First-principles data

monoclinic Nb3As3I2Br in No. 8 by PBE => mean I–neighbor distance (2 nearest neighbors) 2.829 angstrom, mean Br–neighbor distance (2 nearest neighbors) 2.658 angstrom